compound & symmetry & theory & remark & E$_f$ [eV/atom] \\
\hline
LaZrPd$_6$ & No. 123 & AM05 & doubtful: it includes the strain energy of another functional's geometry & -0.81 \\
TaV$_3$Co$_4$Si$_4$ & No. 6 & DFT-r2SCAN & - & -0.58 \\
YNiAg & No. 51 & MACE-MPA-0 (machine-learned potential) & - & -0.32 \\
Sr$_2$CuZn$_2$Sb$_3$ & No. 194 & vdW-DF2 & doubtful: it includes the strain energy of another functional's geometry & -0.55 \\
IrNi$_3$Ag$_6$Al$_2$ & No. 156 & DFT-r2SCAN & doubtful: it includes the strain energy of another functional's geometry & 0.15 \\
NaBrF$_6$ & No. 166 & SevenNet-l3i5 (machine-learned potential) & - & -1.44 \\
LiHfRhGe & F-43m & PET-OMAD-S (machine-learned potential) & - & -0.73 \\
ordered SnS$_{1.25}$Se$_{0.5}$Te$_{0.25}$ & No. 156 & r²SCAN+D3(BJ) & - & -0.45 \\